First-principles data

r2SCAN meta-GGA predicts that the (100) surface plane of LaVNiP2 [I-4m2] (7.6 Å film) has an average nearest-neighbor distance ⟨dNN⟩ of 2.414 angstrom, a vertical distance between the film's topmost and bottommost nuclei of 8.513 angstrom and a minimum interatomic distance of 2.181 angstrom.
HSE06 hybrid DFT gives the (11-20) surface plane of CsAcS2 [R-3m] (8.9 Å film) an average nearest-neighbor distance ⟨dNN⟩ of 3.019 angstrom, a vertical distance between the film's topmost and bottommost nuclei of 6.994 angstrom and a minimum interatomic distance of 2.813 angstrom.